Compound	Space group	Functional	Result
CsCl-type CsBr	Pm-3m	r2SCAN+rVV10	m*_DOS (electrons) 0.68 mₑ; CB effective density of states at 300 K 1.4e+19 cm⁻³; energy of the next conduction band above the lowest one 0.00 eV; effective mass (holes) 2.2 mₑ; hole DOS effective mass 7.2 mₑ; effective density of states at the valence band edge at 300 K 4.8e+20 cm⁻³
Cs₂Li₂GeO₄	P1̄	r²SCAN	m*_DOS (electrons) 0.43 mₑ; CB effective density of states at 300 K 7.1e+18 cm⁻³; energy of the next conduction band above the lowest one 1.10 eV; effective mass (holes) 5.7 mₑ; hole DOS effective mass 6.9 mₑ; effective density of states at the valence band edge at 300 K 4.6e+20 cm⁻³
RbPdVS₄	I4/mcm	r2SCAN+rVV10	m*_DOS (electrons) 2.0 mₑ; CB effective density of states at 300 K 7.2e+19 cm⁻³; energy of the next conduction band above the lowest one 0.23 eV; effective mass (holes) 3.1 mₑ; hole DOS effective mass 3.9 mₑ; effective density of states at the valence band edge at 300 K 1.9e+20 cm⁻³
Mg₆NiO₈	Fm3̄m	r2SCAN+U	m*_DOS (electrons) 2.2 mₑ; CB effective density of states at 300 K 8.1e+19 cm⁻³; energy of the next conduction band above the lowest one 0.74 eV; effective mass (holes) 3.8 mₑ; hole DOS effective mass 12 mₑ; effective density of states at the valence band edge at 300 K 1.1e+21 cm⁻³
SmErIn2Se4	P2/m	r2SCAN+rVV10	m*_DOS (electrons) 1.1 mₑ; CB effective density of states at 300 K 3e+19 cm⁻³; energy of the next conduction band above the lowest one 0.12 eV; effective mass (holes) 0.23 mₑ; hole DOS effective mass 0.25 mₑ; effective density of states at the valence band edge at 300 K 3.1e+18 cm⁻³
Tl4PbSe3	P4/ncc	r2SCAN+rVV10	m*_DOS (electrons) 0.20 mₑ; CB effective density of states at 300 K 2.3e+18 cm⁻³; energy of the next conduction band above the lowest one 0.45 eV; effective mass (holes) 0.26 mₑ; hole DOS effective mass 0.28 mₑ; effective density of states at the valence band edge at 300 K 3.8e+18 cm⁻³
CoNpF6	C2/m	r2SCAN+U	m*_DOS (electrons) 41 mₑ; CB effective density of states at 300 K 6.6e+21 cm⁻³; energy of the next same-spin conduction band above the lowest conduction band 0.13 eV; effective mass (holes) 48 mₑ; hole DOS effective mass 31 mₑ; effective density of states at the valence band edge at 300 K 4.3e+21 cm⁻³
Cs2InSb	Amm2	r2SCAN+rVV10	m*_DOS (electrons) 1.6 mₑ; CB effective density of states at 300 K 5.1e+19 cm⁻³; energy of the next conduction band above the lowest one 1.04 eV; effective mass (holes) 1.5 mₑ; hole DOS effective mass 2.2 mₑ; effective density of states at the valence band edge at 300 K 8.3e+19 cm⁻³
TlMo(AsO₄)₂	P1̄	r2SCAN+U	m*_DOS (electrons) 2.3 mₑ; CB effective density of states at 300 K 8.6e+19 cm⁻³; energy of the next same-spin conduction band above the lowest conduction band 0.51 eV; energy separation to the opposite-spin conduction band minimum 0.55 eV; effective mass (holes) 4.6 mₑ; hole DOS effective mass 6.5 mₑ
MgHfF₆	Fm3̄m	r²SCAN	m*_DOS (electrons) 1.2 mₑ; CB effective density of states at 300 K 3.3e+19 cm⁻³; energy of the next conduction band above the lowest one 0.05 eV; effective mass (holes) 4.0 mₑ; hole DOS effective mass 18 mₑ; effective density of states at the valence band edge at 300 K 1.9e+21 cm⁻³
KZrVF₇	Pnna	r2SCAN+U	m*_DOS (electrons) 12 mₑ; CB effective density of states at 300 K 1e+21 cm⁻³; energy of the next same-spin conduction band above the lowest conduction band 0.00 eV; energy separation to the opposite-spin conduction band minimum 0.05 eV; hole DOS effective mass 40 mₑ; effective density of states at the valence band edge at 300 K 6.4e+21 cm⁻³
TlErIn₂Br₆	R3	r2SCAN+rVV10	m*_DOS (electrons) 4.0 mₑ; CB effective density of states at 300 K 2e+20 cm⁻³; energy of the next conduction band above the lowest one 0.43 eV; effective mass (holes) 3.1 mₑ; hole DOS effective mass 3.3 mₑ; effective density of states at the valence band edge at 300 K 1.5e+20 cm⁻³
Tl2SrTa2O7	C2/m	r2SCAN+rVV10	m*_DOS (electrons) 1.1 mₑ; CB effective density of states at 300 K 3e+19 cm⁻³; energy of the next conduction band above the lowest one 0.11 eV; effective mass (holes) 1.3 mₑ; hole DOS effective mass 2.2 mₑ; effective density of states at the valence band edge at 300 K 8.1e+19 cm⁻³
SrCrHO₂	P4/mmm	r²SCAN	m*_DOS (electrons) 2.7 mₑ; CB effective density of states at 300 K 1.1e+20 cm⁻³; energy of the next same-spin conduction band above the lowest conduction band 1.36 eV; effective mass (holes) 2.9 mₑ; hole DOS effective mass 7.0 mₑ; effective density of states at the valence band edge at 300 K 4.6e+20 cm⁻³
cubic CsSrCl3	Pm-3m	r2SCAN+rVV10	m*_DOS (electrons) 0.42 mₑ; CB effective density of states at 300 K 6.8e+18 cm⁻³; energy of the next conduction band above the lowest one 0.70 eV; effective mass (holes) 2.8 mₑ; hole DOS effective mass 10 mₑ; effective density of states at the valence band edge at 300 K 7.9e+20 cm⁻³
NaCa₂TcN₄	Pmn2₁	r²SCAN	m*_DOS (electrons) 3.4 mₑ; CB effective density of states at 300 K 1.6e+20 cm⁻³; energy of the next conduction band above the lowest one 0.00 eV; effective mass (holes) 5.7 mₑ; hole DOS effective mass 13 mₑ; effective density of states at the valence band edge at 300 K 1.2e+21 cm⁻³
Na₂Rh₂ZrO₆	C2/m	r²SCAN	m*_DOS (electrons) 4.2 mₑ; CB effective density of states at 300 K 2.1e+20 cm⁻³; energy of the next conduction band above the lowest one 0.20 eV; effective mass (holes) 6.7 mₑ; hole DOS effective mass 6.3 mₑ; effective density of states at the valence band edge at 300 K 3.9e+20 cm⁻³
erbium manganite	P6₃cm	r2SCAN+U	m*_DOS (electrons) 1.1 mₑ; CB effective density of states at 300 K 2.7e+19 cm⁻³; energy of the next same-spin conduction band above the lowest conduction band 0.00 eV; energy separation to the opposite-spin conduction band minimum 0.61 eV; effective mass (holes) 6.0 mₑ; hole DOS effective mass 5.5 mₑ
Rb2UI4Cl2	C2/m	r2SCAN+U	m*_DOS (electrons) 10 mₑ; CB effective density of states at 300 K 7.9e+20 cm⁻³; energy of the next same-spin conduction band above the lowest conduction band 0.00 eV; energy separation to the opposite-spin conduction band minimum 0.96 eV; effective mass (holes) 1.6 mₑ; hole DOS effective mass 0.99 mₑ
CaSnIrO₆	P3̄1c	r²SCAN	m*_DOS (electrons) 3.4 mₑ; CB effective density of states at 300 K 1.5e+20 cm⁻³; energy of the next same-spin conduction band above the lowest conduction band 0.00 eV; effective mass (holes) 3.3 mₑ; hole DOS effective mass 4.6 mₑ; effective density of states at the valence band edge at 300 K 2.5e+20 cm⁻³
inverse weberite MnFeF₅·2H₂O	-	r2SCAN+U	m*_DOS (electrons) 7.6 mₑ; CB effective density of states at 300 K 5.2e+20 cm⁻³; energy of the next same-spin conduction band above the lowest conduction band 0.00 eV; energy separation to the opposite-spin conduction band minimum 2.96 eV; effective mass (holes) 8.0 mₑ; hole DOS effective mass 3.8 mₑ
RbErCdBr₆	P3̄1c	r2SCAN+rVV10	m*_DOS (electrons) 0.90 mₑ; CB effective density of states at 300 K 2.1e+19 cm⁻³; energy of the next conduction band above the lowest one 0.00 eV; effective mass (holes) 6.6 mₑ; hole DOS effective mass 9.2 mₑ; effective density of states at the valence band edge at 300 K 7e+20 cm⁻³
YZn₃P₃	P6₃/mmc	r²SCAN	m*_DOS (electrons) 1.7 mₑ; CB effective density of states at 300 K 5.5e+19 cm⁻³; energy of the next conduction band above the lowest one 0.00 eV; effective mass (holes) 0.44 mₑ; hole DOS effective mass 0.73 mₑ; effective density of states at the valence band edge at 300 K 1.6e+19 cm⁻³
GdCu₂O₄	C2/c	r²SCAN	m*_DOS (electrons) 1.6 mₑ; CB effective density of states at 300 K 5.2e+19 cm⁻³; energy of the next same-spin conduction band above the lowest conduction band 0.47 eV; effective mass (holes) 5.9 mₑ; hole DOS effective mass 8.2 mₑ; effective density of states at the valence band edge at 300 K 5.9e+20 cm⁻³
K2HfGe2O7	C2/c	r²SCAN	m*_DOS (electrons) 0.45 mₑ; CB effective density of states at 300 K 7.7e+18 cm⁻³; energy of the next conduction band above the lowest one 0.61 eV; effective mass (holes) 4.3 mₑ; hole DOS effective mass 5.9 mₑ; effective density of states at the valence band edge at 300 K 3.6e+20 cm⁻³
Ba₂MnTiO₆	R3̄m	r2SCAN+U	m*_DOS (electrons) 10 mₑ; CB effective density of states at 300 K 8.4e+20 cm⁻³; energy of the next same-spin conduction band above the lowest conduction band 0.00 eV; effective mass (holes) 3.3 mₑ; hole DOS effective mass 3.0 mₑ; effective density of states at the valence band edge at 300 K 1.3e+20 cm⁻³
Sr₃YCr₂O₈	P1	r2SCAN+U	m*_DOS (electrons) 8.4 mₑ; CB effective density of states at 300 K 6.1e+20 cm⁻³; energy of the next same-spin conduction band above the lowest conduction band 1.67 eV; effective mass (holes) 3.8 mₑ; hole DOS effective mass 8.3 mₑ; effective density of states at the valence band edge at 300 K 6e+20 cm⁻³
SrCeScO4	Cmc21	r2SCAN+U	m*_DOS (electrons) 14 mₑ; CB effective density of states at 300 K 1.3e+21 cm⁻³; energy of the next same-spin conduction band above the lowest conduction band 0.02 eV; energy separation to the opposite-spin conduction band minimum 0.46 eV; hole DOS effective mass 18 mₑ; effective density of states at the valence band edge at 300 K 1.9e+21 cm⁻³
Rb₄AuH₃	Pmmm	r2SCAN+rVV10	m*_DOS (electrons) 0.48 mₑ; CB effective density of states at 300 K 8.5e+18 cm⁻³; energy of the next conduction band above the lowest one 0.54 eV; effective mass (holes) 1.3 mₑ; hole DOS effective mass 1.5 mₑ; effective density of states at the valence band edge at 300 K 4.6e+19 cm⁻³
Cs₂RaBr₄	I4̄2d	r2SCAN+rVV10	m*_DOS (electrons) 0.32 mₑ; CB effective density of states at 300 K 4.6e+18 cm⁻³; energy of the next conduction band above the lowest one 0.70 eV; effective mass (holes) 3.9 mₑ; hole DOS effective mass 7.8 mₑ; effective density of states at the valence band edge at 300 K 5.4e+20 cm⁻³
CaGdCuTeSe₂	Cmcm	r2SCAN+rVV10	m*_DOS (electrons) 1.5 mₑ; CB effective density of states at 300 K 4.4e+19 cm⁻³; energy of the next same-spin conduction band above the lowest conduction band 0.41 eV; effective mass (holes) 0.59 mₑ; hole DOS effective mass 1.7 mₑ; effective density of states at the valence band edge at 300 K 5.3e+19 cm⁻³
Be(OH)2	P41212	r²SCAN	m*_DOS (electrons) 0.52 mₑ; CB effective density of states at 300 K 9.5e+18 cm⁻³; energy of the next conduction band above the lowest one 3.28 eV; effective mass (holes) 7.1 mₑ; hole DOS effective mass 18 mₑ; effective density of states at the valence band edge at 300 K 1.9e+21 cm⁻³